DFT results

According to PET-OMAD-S (machine-learned potential), a neutral silicon vacancy (V_Si) in monoclinic Ti3Ni4Ge2Si2 in C2/m (33-atom host supercell, chemical potentials taken from the elemental phases) has an E_f of 3.01 eV.

At the r²SCAN+rVV10 level, a neutral lead vacancy (V_Pb) (site 2 of 6) in orthorhombic ordered PbSe0.375Te0.625 in Pmm2 (32-atom host supercell, chemical potentials taken from the elemental phases) shows an E_f of 2.19 eV.

At the DFT (LDA) level, neutral antisite palladium on the bismuth sublattice (Pd_Bi) in monoclinic Pd5Ag2Bi in C2/m (32-atom host supercell, chemical potentials taken from the elemental phases) (remark: doubtful: it includes the strain energy of another functional's geometry) shows an E_f of 1.53 eV.

According to MACE-MPA-0 (machine-learned potential), a neutral Ge vacancy (site 9 of 9) in Sn7Ge9 in P3m1 (48-atom cell, Ge-rich) has an E_f of 1.17 eV.

According to MACE-MPA-0 (machine-learned potential), neutral antisite copper on the manganese sublattice (Cu_Mn) in tetragonal Ti4MnCu in P4/mmm (24-atom host supercell, chemical potentials taken from the elemental phases) has an E_f of 0.27 eV.

According to r²SCAN+rVV10, a neutral O vacancy (site 2 of 3) in CdZn2O3 in Cc (36-atom cell, from the pure elements) (remark: doubtful: it includes the strain energy of another functional's geometry) has an E_f of 3.72 eV.

At the DFT-r2SCAN level, a neutral Pd-on-In antisite in PdAu4In2 in Cmmm (28-atom cell, from the pure elements) shows an E_f of 0.68 eV.

According to PET-MAD-S 1.6 (machine-learned potential), a neutral indium vacancy (V_In) (site 3 of 3) in monoclinic In3GaAl4Sb8 in Pm (32-atom host supercell, chemical potentials taken from the elemental phases) has an E_f of 2.62 eV.

At the DFT-PBEsol level, a neutral platinum vacancy (V_Pt) (12-fold site) in tetragonal Pt4Si in P4/nmm (Si-rich case, periodic cell with 40 atoms) shows an E_f of 0.74 eV.

At the DFT-PBEsol level, neutral antisite cadmium on the lead sublattice (Cd_Pb) in trigonal PbCdSnS3 in P3m1 (24-atom host supercell, chemical potentials taken from the elemental phases) shows an E_f of 0.14 eV.

At the optB88-vdW level, the neutral selenium self-interstitial (Se_i) in trigonal ZrTi3C2Se2 in P3m1 (32-atom host supercell, chemical potentials taken from the elemental phases) (remark: doubtful: it includes the strain energy of another functional's geometry) shows an E_f of 6.65 eV.

According to mBEEF, a neutral calcium vacancy (V_Ca) (site 1 of 2) in rhombohedral Ca4HfNb3N8 in R-3m (32-atom host supercell, chemical potentials taken from the elemental phases) (remark: doubtful: it includes the strain energy of another functional's geometry) has an E_f of 2.08 eV.

At the DFT (LDA) level, a neutral carbon vacancy (V_C) (site 4 of 5) in monoclinic Si6C5Ge in Pm (24-atom host supercell, chemical potentials taken from the elemental phases) (remark: doubtful: it includes the strain energy of another functional's geometry) shows an E_f of 2.91 eV.

According to DFT-PBEsol, a neutral cobalt vacancy (V_Co) in tetragonal CoPtNi3Al3 in P4mm (32-atom host supercell, chemical potentials taken from the elemental phases) has an E_f of 1.28 eV.

At the rVV10 level, neutral antisite zirconium on the molybdenum sublattice (Zr_Mo) (6-fold site) in trigonal ZrMoN2 in P31m (36-atom host supercell, chemical potentials taken from the elemental phases) (remark: doubtful: it includes the strain energy of another functional's geometry) shows an E_f of -2.25 eV.

According to DFT-PBEsol, neutral antisite nickel on the silicon sublattice (Ni_Si) in tetragonal ZrNi5Si in P4/mmm (28-atom host supercell, chemical potentials taken from the elemental phases) has an E_f of 2.54 eV.

According to DFT (LDA), neutral antisite lanthanum on the aluminum sublattice (La_Al) in tetragonal LaCuAlSi2 in I-4m2 (25-atom host supercell, chemical potentials taken from the elemental phases) (remark: doubtful: it includes the strain energy of another functional's geometry) has an E_f of 1.45 eV.

According to DFT-r2SCAN, a neutral oxygen vacancy (V_O) (next to 2 Ca and 2 Sn) in monoclinic CaSnO3 in P2_1/c (40-atom host supercell, chemical potentials taken from the elemental phases) (remark: doubtful: it includes the strain energy of another functional's geometry) has an E_f of 4.68 eV.

At the DFT-r2SCAN level, neutral antisite iridium on the aluminum sublattice (Ir_Al) in hexagonal TaIrAl in P-62m (27-atom host supercell, chemical potentials taken from the elemental phases) shows an E_f of -0.21 eV.

According to r²SCAN+rVV10, the neutral carbon self-interstitial (C_i) in trigonal Nb2CSe2 in P-3m1 (35-atom host supercell, chemical potentials taken from the elemental phases) has an E_f of 3.56 eV.

According to DFT-PBEsol, neutral antisite zirconium on the titanium sublattice (Zr_Ti) (7-fold site) in monoclinic ZrTiSiGe in Pm (32-atom host supercell, chemical potentials taken from the elemental phases) has an E_f of -0.40 eV.

According to DFT-PBEsol, a neutral Sr vacancy in SrPd4Si2 in P42/mnm (28-atom cell, from the pure elements) has an E_f of 2.85 eV.

According to MS-PBEl, a neutral titanium vacancy (V_Ti) (site 2 of 2) in trigonal Ti3InS6 in P-3m1 (30-atom host supercell, chemical potentials taken from the elemental phases) (remark: doubtful: it includes the strain energy of another functional's geometry) has an E_f of 3.32 eV.

According to SevenNet-0 (machine-learned potential), a neutral titanium vacancy (V_Ti) (site 2 of 2) in monoclinic Ti2Se3 in P2_1/m (Se-rich case, periodic cell with 30 atoms) has an E_f of -1.03 eV.

According to DFT-PBEsol, neutral antisite selenium on the mercury sublattice (Se_Hg) (site 1 of 2) in trigonal CdHgZnSe3 in P3m1 (36-atom host supercell, chemical potentials taken from the elemental phases) has an E_f of 1.57 eV.

At the DFT-PBEsol level, neutral antisite lanthanum on the hafnium sublattice (La_Hf) in orthorhombic La2HfO5 in Cmcm (48-atom host supercell, chemical potentials taken from the elemental phases) shows an E_f of 3.38 eV.

At the vdW-DF2 level, a neutral O interstitial in LaCoGeN in P4/nmm (32-atom cell, from the pure elements) (remark: doubtful: it includes the strain energy of another functional's geometry) shows an E_f of -1.82 eV.

According to DFT-PBEsol, the neutral mercury self-interstitial (Hg_i) in orthorhombic CdHg4S2Se3 in Imm2 (30-atom host supercell, chemical potentials taken from the elemental phases) has an E_f of 1.59 eV.

According to DFT-r2SCAN, a neutral Ca vacancy in CaMg2Pt in Pnma (32-atom cell, from the pure elements) has an E_f of 2.17 eV.

According to HSE06+D3(BJ), a neutral S interstitial in W2VReS8 in Pmm2 (24-atom cell, from the pure elements) (remark: doubtful: it includes the strain energy of another functional's geometry) has an E_f of 1.94 eV.

According to DFT-PBEsol, neutral antisite titanium on the lithium sublattice (Ti_Li) in orthorhombic LiTiNO in Pmmn (32-atom host supercell, chemical potentials taken from the elemental phases) has an E_f of -1.56 eV.

According to DFT-PBEsol, a neutral Zr vacancy in HfZrCu6 in Pmm2 (32-atom cell, from the pure elements) has an E_f of 2.73 eV.